Within DFT-HSE06, a substitutional Ag atom (Ag<sub>Si</sub>) in elemental silicon (Si) (charge -1, spin 1, about C3v symmetry, nucleus: Si with 4 Si at 2.32 to 2.36 Å, 3.82 Å from the atom with the most spin, mean of 3 alike) (remark: the ground state is unsure; the isotropic part lacks core polarization) is found to have a smallest-magnitude principal value of the ²⁹Si hyperfine tensor of -4.59 MHz, a middle principal silicon-29 HFC value by magnitude of -4.60 MHz and a largest-magnitude principal value of the ²⁹Si hyperfine tensor of -8.01 MHz.